Al3 Ni3 Ru2 Si2 (Amm2); r2SCAN (remark: doubtful: the cell and its end members may not have kept one structure); E_mix (ref. Ru2Ni3Al5 and Ru2Ni3Si5, both Cmmm): -76.31 meV atom⁻¹